With DFT (PBEsol), we obtain for V_{Pd}^0 (10-fold site) in palladium tin antimonide (Pd7SnSb2) (space group I4/mmm, no. 139) (30-atom supercell, elemental reference states) a formation energy of 1.26 eV.

Calculations on In_{La}^0 in intermetallic La2IrIn8 (space group P4/mmm, no. 123) (33-atom supercell, elemental reference states) with DFT (r2SCAN) yield a formation energy of 3.23 eV.

Calculations on a neutral Sr vacancy in SrInSn4 (space group Immm) (24-atom cell, from the pure elements) with DFT (r2SCAN) yield a formation energy of 2.94 eV.

With DFT (PBEsol), we obtain for a neutral P vacancy (site 1 of 2) in TaWMo4P6 (space group P1) (36-atom cell, from the pure elements) a formation energy of 3.38 eV.

Calculations on V_{Te}^0 (site 5 of 6) in ordered Hg0.5Zn0.5Te (space group P1, no. 1) (24-atom supercell, elemental reference states) with DFT (r2SCAN) yield a formation energy of 1.26 eV.

Calculations on Nb_{i}^0 in AsNb6P7Ta2 (space group Pm, no. 6) (32-atom supercell, elemental reference states) with optB88-vdW (remark: doubtful: it includes the strain energy of another functional's geometry) yield a formation energy of 6.14 eV.

With hybrid DFT (HSE06), we obtain for V_{S}^0 (next to 2 Cd and 2 Mg) in Cd5MgS2Te4 (space group Cm, no. 8) (24-atom supercell, elemental reference states) a formation energy of 3.35 eV.

Calculations on V_{La}^0 in intermetallic MgLa2Pt3Sn4 (space group P-4m2, no. 115) (30-atom supercell, elemental reference states) with DFT (r2SCAN) (remark: doubtful) yield a formation energy of 4.44 eV.

Calculations on V_{Au}^0 in intermetallic PtPd3Au2 (space group P4/mmm, no. 123) (24-atom supercell, elemental reference states) with r²SCAN-L (remark: doubtful: it includes the strain energy of another functional's geometry) yield a formation energy of 1.01 eV.

With DFT (r2SCAN), we obtain for V_{Ga}^0 (site 1 of 6) in indium gallium aluminum antimonide (InGa6AlSb8) (space group P1, no. 1) (32-atom supercell, elemental reference states) (remark: doubtful) a formation energy of 2.28 eV.

Calculations on a neutral Si vacancy (site 2 of 6) in SnSi6 (space group C2/m) (42-atom cell, Si-rich) with hybrid DFT (HSE06) (remark: doubtful: it includes the strain energy of another functional's geometry) yield a formation energy of 4.10 eV.

With hybrid DFT (HSE06), we obtain for a neutral Sc interstitial in Sc2C (space group R-3m) (36-atom cell, Sc-rich) (remark: doubtful: it includes the strain energy of another functional's geometry) a formation energy of 4.36 eV.

With DFT-LDA, we obtain for Bi_{i}^0 in Bi5SbSe2Te7 (space group P1, no. 1) (30-atom supercell, elemental reference states) (remark: doubtful: it includes the strain energy of another functional's geometry) a formation energy of 1.40 eV.

With DFT (r2SCAN), we obtain for Cu_{i}^0 in yttrium copper phosphide (YCu3P2) (space group P-1, no. 2) (24-atom supercell, elemental reference states) (remark: doubtful: this method may have relaxed the cell to another structure than the given one) a formation energy of 1.77 eV.

With PET-MAD-S 1.6 (machine-learned potential), we obtain for V_{Ta}^0 (site 1 of 2) in zirconium tantalum carbide (ZrTa2C3) (space group C2/c, no. 15) (36-atom supercell, elemental reference states) a formation energy of 5.33 eV.

With r²SCAN+D3(BJ)-ATM, we obtain for V_{P}^0 (7-fold site) in magnesium copper zinc phosphide (Mg3Cu2Zn2P4) (space group P-3m1, no. 164) (33-atom supercell, elemental reference states) a formation energy of 2.59 eV.

With hybrid DFT (HSE06), we obtain for V_{Sn}^0 (next to 3 Ge and 1 Sn) in tin germanide (Sn2Ge5) (space group P-1, no. 2) (tin-rich, 28 atoms/cell) (remark: doubtful: it includes the strain energy of another functional's geometry) a formation energy of 2.55 eV.

Calculations on V_{C}^0 (next to 4 Hf and 2 Ti) in ordered Hf0.2Ti0.8C (space group I4/mmm, no. 139) (50-atom supercell, elemental reference states) with DFT (r2SCAN) yield a formation energy of 0.88 eV.

With DFT (PBEsol), we obtain for Co_{Zr}^0 in ordered Hf0.75Zr0.25Co (space group R-3m, no. 166) (32-atom supercell, elemental reference states) (remark: doubtful: the cell isn't fully relaxed) a formation energy of 0.98 eV.

With DFT (r2SCAN), we obtain for Ni_{Sb}^0 (4-fold site) in calcium magnesium nickel antimonide (Ca2MgNi4Sb3) (space group P-4m2, no. 115) (30-atom supercell, elemental reference states) a formation energy of 2.63 eV.

With DFT (PBEsol), we obtain for V_{Cr}^0 in tantalum chromium phosphide (TaCrP) (space group P31m, no. 157) (27-atom supercell, elemental reference states) a formation energy of 0.96 eV.

Calculations on Li_{i}^0 in HfO8SiSn2 (space group Immm, no. 71) (24-atom supercell, elemental reference states) with DFT-LDA (remark: doubtful: it includes the strain energy of another functional's geometry) yield a formation energy of 2.44 eV.

With PET-OMat-S (machine-learned potential), we obtain for a neutral C vacancy (site 1 of 2) in Zr8C3N4 (space group C2/m) (30-atom cell, from the pure elements) a formation energy of 1.76 eV.

With hybrid DFT (HSE06), we obtain for a neutral N-on-C antisite in VW2CN2 (space group P-6m2) (24-atom cell, from the pure elements) (remark: doubtful: it includes the strain energy of another functional's geometry) a formation energy of 0.58 eV.